At the DFT (r2SCAN) level, orthorhombic Mg2Ag3Ga3 (Pmmm) shows an absorption cross section per unit volume of a small sphere in water from 400 to 700 nm of 10 μm²/μm³ and an absorption cross section per unit volume of a small sphere in water from 700 to 1350 nm of 2.0 μm²/μm³.
According to DFT (r2SCAN), BaPdSi2 (Pmmn) has an absorption cross section per unit volume of a small sphere in water from 400 to 700 nm of 16 μm²/μm³ and an absorption cross section per unit volume of a small sphere in water from 700 to 1350 nm of 7.5 μm²/μm³.
At the DFT (r2SCAN) level, tetragonal ScMgZrCu (P4mm) shows an absorption cross section per unit volume of a small sphere in water from 400 to 700 nm of 18 μm²/μm³ and an absorption cross section per unit volume of a small sphere in water from 700 to 1350 nm of 4.6 μm²/μm³.
According to DFT (r2SCAN), Ti3PdN (Imma) has an absorption cross section per unit volume of a small sphere in water from 400 to 700 nm of 14 μm²/μm³ and an absorption cross section per unit volume of a small sphere in water from 700 to 1350 nm of 5.0 μm²/μm³.
According to DFT (r2SCAN), trigonal Pt3AgAu2 (P-3m1) has an absorption cross section per unit volume of a small sphere in water from 400 to 700 nm of 19 μm²/μm³ and an absorption cross section per unit volume of a small sphere in water from 700 to 1350 nm of 4.0 μm²/μm³.
According to r2SCAN+rVV10, SrAgTe2 (I4/mmm) has an absorption cross section per unit volume of a small sphere in water from 400 to 700 nm of 10 μm²/μm³ and an absorption cross section per unit volume of a small sphere in water from 700 to 1350 nm of 17 μm²/μm³.
At the DFT (r2SCAN) level, Pt6Cu5Ga (Immm) shows an absorption cross section per unit volume of a small sphere in water from 400 to 700 nm of 17 μm²/μm³ and an absorption cross section per unit volume of a small sphere in water from 700 to 1350 nm of 4.9 μm²/μm³.
At the DFT (r2SCAN) level, rhombohedral PtGaO2 (R-3m) shows an absorption cross section per unit volume of a small sphere in water from 400 to 700 nm of 21 μm²/μm³ and an absorption cross section per unit volume of a small sphere in water from 700 to 1350 nm of 7.8 μm²/μm³.
At the r2SCAN+rVV10 level, Ca2MgZnBi4 (I-4m2) shows an absorption cross section per unit volume of a small sphere in water from 400 to 700 nm of 8.7 μm²/μm³ and an absorption cross section per unit volume of a small sphere in water from 700 to 1350 nm of 9.6 μm²/μm³.
According to DFT (r2SCAN), tetragonal WRuZn (P4/nmm) has an absorption cross section per unit volume of a small sphere in water from 400 to 700 nm of 7.0 μm²/μm³ and an absorption cross section per unit volume of a small sphere in water from 700 to 1350 nm of 2.4 μm²/μm³.
At the DFT (r2SCAN) level, orthorhombic VRhIr (Cmcm) shows an absorption cross section per unit volume of a small sphere in water from 400 to 700 nm of 6.3 μm²/μm³ and an absorption cross section per unit volume of a small sphere in water from 700 to 1350 nm of 2.5 μm²/μm³.
According to DFT (r2SCAN), IrZn8Ga2 (C2/m) has an absorption cross section per unit volume of a small sphere in water from 400 to 700 nm of 9.5 μm²/μm³ and an absorption cross section per unit volume of a small sphere in water from 700 to 1350 nm of 4.1 μm²/μm³.
According to DFT (r2SCAN), V2WMoC3 (Cm) has an absorption cross section per unit volume of a small sphere in water from 400 to 700 nm of 12 μm²/μm³ and an absorption cross section per unit volume of a small sphere in water from 700 to 1350 nm of 4.2 μm²/μm³.
At the DFT (r2SCAN) level, tetragonal NbMoIr2 (P4/mmm) shows an absorption cross section per unit volume of a small sphere in water from 400 to 700 nm of 8.3 μm²/μm³ and an absorption cross section per unit volume of a small sphere in water from 700 to 1350 nm of 5.0 μm²/μm³.
According to DFT (r2SCAN), tetragonal ScHf2Zn (I4/mmm) has an absorption cross section per unit volume of a small sphere in water from 400 to 700 nm of 17 μm²/μm³ and an absorption cross section per unit volume of a small sphere in water from 700 to 1350 nm of 5.9 μm²/μm³.
At the DFT (r2SCAN) level, orthorhombic V2Rh5Pt (Amm2) shows an absorption cross section per unit volume of a small sphere in water from 400 to 700 nm of 5.5 μm²/μm³ and an absorption cross section per unit volume of a small sphere in water from 700 to 1350 nm of 2.0 μm²/μm³.
At the DFT (r2SCAN) level, tetragonal plutonium diselenide (PuSe2) (P4/nmm) shows an absorption cross section per unit volume of a small sphere in water from 400 to 700 nm of 23 μm²/μm³ and an absorption cross section per unit volume of a small sphere in water from 700 to 1350 nm of 7.2 μm²/μm³.
According to DFT (r2SCAN), monoclinic NiCuSi (P2_1/m) has an absorption cross section per unit volume of a small sphere in water from 400 to 700 nm of 20 μm²/μm³ and an absorption cross section per unit volume of a small sphere in water from 700 to 1350 nm of 4.4 μm²/μm³.
According to DFT (r2SCAN), monoclinic Sr3Pd2Ag4 (C2/m) has an absorption cross section per unit volume of a small sphere in water from 400 to 700 nm of 28 μm²/μm³ and an absorption cross section per unit volume of a small sphere in water from 700 to 1350 nm of 8.7 μm²/μm³.
According to DFT (r2SCAN), orthorhombic Ta2NbRu3 (Pmma) has an absorption cross section per unit volume of a small sphere in water from 400 to 700 nm of 7.8 μm²/μm³ and an absorption cross section per unit volume of a small sphere in water from 700 to 1350 nm of 3.6 μm²/μm³.
At the DFT (r2SCAN) level, Y4Pd15Sb (P4/mmm) shows an absorption cross section per unit volume of a small sphere in water from 400 to 700 nm of 10 μm²/μm³ and an absorption cross section per unit volume of a small sphere in water from 700 to 1350 nm of 5.8 μm²/μm³.
At the DFT (r2SCAN) level, monoclinic Sc4AuAsSe2 (P2/m) shows an absorption cross section per unit volume of a small sphere in water from 400 to 700 nm of 19 μm²/μm³ and an absorption cross section per unit volume of a small sphere in water from 700 to 1350 nm of 11 μm²/μm³.
At the DFT (r2SCAN) level, tetragonal Ru2TiGe (P4/mmm) shows an absorption cross section per unit volume of a small sphere in water from 400 to 700 nm of 6.4 μm²/μm³ and an absorption cross section per unit volume of a small sphere in water from 700 to 1350 nm of 2.4 μm²/μm³.
At the DFT (r2SCAN) level, tetragonal CaPt2Zn2 (I4/mmm) shows an absorption cross section per unit volume of a small sphere in water from 400 to 700 nm of 23 μm²/μm³ and an absorption cross section per unit volume of a small sphere in water from 700 to 1350 nm of 5.0 μm²/μm³.